At the r2SCAN meta-GGA level, the francium palladium telluride Fr₂Pd₃Te₄ (space group Fmmm) shows a lattice constant a of 6.999 Å, a b-axis lattice constant of 12.04 Å, a lattice parameter c of 15.16 Å, a ρ_calc of 6.632 g/cm3, an average nearest-neighbor distance of 2.952 Å and a shortest interatomic contact of 2.640 Å.
According to r2SCAN meta-GGA, As substituting for S (site 3 of 4) in Pb5Sn3S4Se4 (space group Pmm2) (25% As) (remark: doubtful: the cell's symmetry or starting geometry may have kept it from a lower structure) has a lattice constant a of 6.019 Å, a b-axis lattice constant of 5.980 Å, a lattice parameter c of 12.32 Å, an average distance from the impurity site to the 6 nearest atoms of 3.008 Å and an atomic volume change ΔΩ/Ω0 of -0.246 %.
According to r2SCAN meta-GGA, ordered Sc₀.₆₂₅In₀.₃₇₅N (space group Cmmm) has a lattice constant a of 6.437 Å, a b-axis lattice constant of 9.164 Å and a lattice parameter c of 6.442 Å.
According to r2SCAN meta-GGA, ScHfIrRh (space group F-43m) has a lattice constant a of 6.474 Å.
At the DFT (PBEsol) level, the yttrium iridium oxide YIrO₅ (space group C2/c) shows a lattice constant a of 8.896 Å, a b-axis lattice constant of 6.436 Å and a lattice parameter c of 7.343 Å.
According to r2SCAN meta-GGA, Ga₆NP₅ (space group C222) has a lattice constant a of 5.302 Å, a b-axis lattice constant of 15.80 Å and a lattice parameter c of 5.297 Å.
At the r2SCAN meta-GGA level, Sc2PS (space group Pmmn) shows a lattice constant a of 3.722 Å, a b-axis lattice constant of 5.257 Å, a lattice parameter c of 7.478 Å, a ρ_calc of 3.471 g/cm3, an average nearest-neighbor distance of 2.598 Å and an average bond length from S to its 6 closest atoms of 2.666 Å.
At the r2SCAN+D3(BJ) level, ordered HfBr₂.₅I₀.₅ (space group Amm2) shows a lattice constant a of 6.195 Å, a b-axis lattice constant of 11.74 Å, a lattice parameter c of 7.079 Å, a ρ_calc of 5.697 g/cm3, an average nearest-neighbor distance of 2.695 Å and an average bond length from Hf to its 7 closest atoms of 2.748 Å.
According to DFT (PBEsol), Na substituting for Zr in ZrMnGa5 (space group P4/mmm) (1 in 4) has a lattice constant a of 4.115 Å, a lattice parameter c of 6.691 Å, an average distance from the impurity site to the 12 nearest atoms of 2.889 Å and an atomic volume change ΔΩ/Ω0 of 1.388 %.
According to HSE06 hybrid DFT, the S_O defect in LaAlB₂O₆ (space group R-3) (x_S = 2.38%) has a lattice constant a of 4.805 Å, a lattice parameter c of 15.97 Å, a ⟨dNN⟩ at the dopant site of 1.812 Å and an atomic volume change ΔΩ/Ω0 of 1.550 %.
According to r2SCAN meta-GGA, the N_C defect (next to 3 Ge and 1 Si) in Ge₃SiC (space group Cm) (substitution level 1/6) has a lattice constant a of 11.98 Å, a b-axis lattice constant of 3.730 Å, a lattice parameter c of 8.955 Å, an average distance from the impurity site to the 4 nearest atoms of 2.116 Å and an atomic volume change ΔΩ/Ω0 of 0.390 %.
According to DFT (PBEsol), a (101) slab of Pd-Ag compound Pd₄Ag₃ (~8 Å thick ({771} of the parent cubic lattice)) has a lattice constant a of 2.773 Å, a b-axis lattice constant of 28.13 Å, an average nearest-neighbor distance of 2.696 Å and a distance between the outermost atomic planes of 7.483 Å.